RbSrSb (P6₃/mmc), at the lattice parameters of KSrSb | LDA | elastic modulus C33: 57.21 GPa | elastic modulus C44: 25.92 GPa | ν (Hill average): 0.228 | longitudinal sound speed in the polycrystalline material: 3.700 km s⁻¹ | shear sound speed (polycrystalline): 2.195 km s⁻¹ | Debye temperature from elastic constants: 226.7 K